DFT results

We ran DFT-r2SCAN on a v_Nb[0] center (site 3 of 3) in VNb3TaN5 [Amm2] (50-atom supercell) and found that its mean outward shift of the defect site's first shell of neighbours is 0.116 Å and its largest shift of a host atom is 0.148 Å.

We ran DFT-r2SCAN on a neutral K vacancy (site 2 of 2) in K2YScTe4 [P2/m] (32-atom cell) and found that its mean outward shift of the defect site's first shell of neighbours is -0.016 Å and its largest shift of a host atom is 0.117 Å.

We ran DFT-r2SCAN on a V_Cs[0] center (10-fold site) in Cs3GeF7 [P4/mbm] (44-atom supercell) and found that its mean outward shift of the defect site's first shell of neighbours is 0.126 Å and its largest shift of a host atom is 0.356 Å.

We ran r²SCAN+D3(BJ) on a V_Br[0] center in PH4Br [P4/nmm] (48-atom supercell) and found that its mean outward shift of the defect site's first shell of neighbours is -0.105 Å and its largest shift of a host atom is 0.107 Å.

When an Ag_Sn[0] center in SnAg2Sb [P2_1/m] (32-atom supercell) is calculated with DFT-r2SCAN, the mean outward shift of the defect site's first shell of neighbours is -0.049 Å and the largest shift of a host atom is 0.219 Å.

When a Li_P[0] center in CoLiPO4 [C2/c] (42-atom supercell) is calculated with DFT-r2SCAN, the mean outward shift of the defect site's first shell of neighbours is 0.276 Å and the largest shift of a host atom is 0.699 Å.

When an Au_Pd[0] center (next to 2 Au and 10 Pd) in AuPd8 [I4/mmm] (27-atom supercell) is calculated with DFT-r2SCAN, the mean outward shift of the defect site's first shell of neighbours is 0.012 Å and the largest shift of a host atom is 0.017 Å.

We ran DFT-r2SCAN on a V_Te[0] center in Y4As3Te [Pmmm] (32-atom supercell) and found that its mean outward shift of the defect site's first shell of neighbours is -0.059 Å and its largest shift of a host atom is 0.114 Å.

When a Hg_In[0] center (site 1 of 3) in HgIn4Se3 [Pmn2_1] (32-atom supercell) is calculated with DFT-PBEsol, the mean outward shift of the defect site's first shell of neighbours is 0.354 Å and the largest shift of a host atom is 1.376 Å.

We ran DFT-r2SCAN on a V_P[0] center (site 1 of 4) in AlIn5P4Sb2 [P3m1] (36-atom supercell) and found that its mean outward shift of the defect site's first shell of neighbours is -0.426 Å and its largest shift of a host atom is 1.527 Å.

When a V_In[0] center (5-fold site) in Sn3In8Sr3 [C2/m] (28-atom supercell) is calculated with DFT-PBEsol, the mean outward shift of the defect site's first shell of neighbours is -0.584 Å and the largest shift of a host atom is 1.343 Å.

We ran DFT-r2SCAN on a V_Ta[0] center in TaKN2 [I-42d] (32-atom supercell) and found that its mean outward shift of the defect site's first shell of neighbours is 0.189 Å and its largest shift of a host atom is 0.546 Å.

We ran rVV10 on a neutral Te vacancy (site 2 of 4) in TaV3Te8 [P-6m2] (36-atom cell) and found that its mean outward shift of the defect site's first shell of neighbours is 0.537 Å and its largest shift of a host atom is 1.798 Å.

When a V_Se[0] center (site 2 of 7) in Mo3TaSe7Te [P3m1] (36-atom supercell) is calculated with r²SCAN+rVV10, the mean outward shift of the defect site's first shell of neighbours is 0.270 Å and the largest shift of a host atom is 0.534 Å.

We ran DFT-r2SCAN on a neutral Sn-on-Ti antisite (next to 1 Sn and 11 Ti) in Ti8Sn [I4/mmm] (27-atom cell) and found that its mean outward shift of the defect site's first shell of neighbours is 0.034 Å and its largest shift of a host atom is 0.095 Å.

When a V_Cu[0] center in Al3CuTi2 [R-3m] (48-atom supercell) is calculated with DFT-r2SCAN, the mean outward shift of the defect site's first shell of neighbours is -0.086 Å and the largest shift of a host atom is 0.109 Å.

We ran DFT-r2SCAN on an In_Ga[0] center (site 3 of 4) in Ga4InNAs4 [Cm] (30-atom supercell) and found that its mean outward shift of the defect site's first shell of neighbours is 0.137 Å and its largest shift of a host atom is 0.151 Å.

We ran DFT-r2SCAN on a neutral Pt vacancy (next to 2 Al, 2 Mo, 2 Nb and 6 Pt) in NbMo2Pt4Al4 [Cm] (33-atom cell) and found that its mean outward shift of the defect site's first shell of neighbours is -0.049 Å and its largest shift of a host atom is 0.108 Å.

We ran DFT-r2SCAN on a neutral Bi-on-Ba antisite in Ba4BiP [P4/mmm] (24-atom cell) and found that its mean outward shift of the defect site's first shell of neighbours is -0.182 Å and its largest shift of a host atom is 0.865 Å.

When a V_Rb[0] center (site 3 of 3) in ordered Rb1.5K0.5CuP [Pm] (32-atom supercell) is calculated with DFT-r2SCAN, the mean outward shift of the defect site's first shell of neighbours is -0.082 Å and the largest shift of a host atom is 0.738 Å.

We ran DFT-HSE06 on a V_O[0] center in PbB2ZrO6 [R-3] (30-atom supercell) and found that its mean outward shift of the defect site's first shell of neighbours is -0.227 Å and its largest shift of a host atom is 0.354 Å.

When a neutral O vacancy (5-fold site) in SrTcO3 [Imma] (30-atom cell) is calculated with DFT-r2SCAN, the mean outward shift of the defect site's first shell of neighbours is -0.232 Å and the largest shift of a host atom is 0.233 Å.

When a V_Ge[0] center (next to 2 Ge and 2 Si) in ordered Si0.5Ge0.5 [P-4m2] (64-atom supercell) is calculated with DFT-r2SCAN, the mean outward shift of the defect site's first shell of neighbours is -0.228 Å and the largest shift of a host atom is 0.403 Å.

We ran DFT-r2SCAN on a Zr_Y[0] center (6-fold site) in Zr2Y3N4 [P-3m1] (36-atom supercell) and found that its mean outward shift of the defect site's first shell of neighbours is -0.093 Å and its largest shift of a host atom is 0.094 Å.

When a neutral Pd vacancy in SrPdAuGa2 [Cmme] (30-atom cell) is calculated with DFT-r2SCAN, the mean outward shift of the defect site's first shell of neighbours is -0.173 Å and the largest shift of a host atom is 0.197 Å.

We ran DFT-r2SCAN on a V_Ni[0] center (next to 4 Ga and 8 Ni) in Ga2Ni5Pt [I4/mmm] (32-atom supercell) and found that its mean outward shift of the defect site's first shell of neighbours is -0.004 Å and its largest shift of a host atom is 0.034 Å.

When a Mn_Ti[0] center in FeMnTi2 [Fm-3m] (32-atom supercell) is calculated with DFT-r2SCAN (remark: doubtful), the mean outward shift of the defect site's first shell of neighbours is 0.013 Å and the largest shift of a host atom is 0.050 Å.

We ran DFT-r2SCAN on a neutral Ge vacancy (site 1 of 2) in SnGe3Si6 [I-4m2] (30-atom cell) and found that its mean outward shift of the defect site's first shell of neighbours is -0.164 Å and its largest shift of a host atom is 0.212 Å.

When an As_N[0] center (next to 4 Al) in Al4Ga2N3As3 [P3m1] (36-atom supercell) is calculated with DFT-r2SCAN, the mean outward shift of the defect site's first shell of neighbours is 0.399 Å and the largest shift of a host atom is 0.488 Å.

We ran DFT-r2SCAN on a Rh_Hf[0] center in Al3RhHf2 [R-3m] (24-atom supercell) and found that its mean outward shift of the defect site's first shell of neighbours is -0.025 Å and its largest shift of a host atom is 0.119 Å.

When a V_C[0] center in In2Ni4Ir2C [P4/mmm] (36-atom supercell) is calculated with DFT-r2SCAN, the mean outward shift of the defect site's first shell of neighbours is -0.040 Å and the largest shift of a host atom is 0.132 Å.

When a V_Pt[0] center in Ga2PtZr [Pnma] (32-atom supercell) is calculated with DFT-r2SCAN, the mean outward shift of the defect site's first shell of neighbours is -0.063 Å and the largest shift of a host atom is 0.366 Å.